Calculated properties

| Formula | Symmetry | Case | Method | Theoretical energy gap [eV] |
|---|---|---|---|---|
| Ti5TaRu6 | #65 | ε_biax = -1% in the (100) plane | r2SCAN | 0.00 |